1. LiPtTe (P-3m1): r2SCAN+D4 net moment 0.0 μB per atom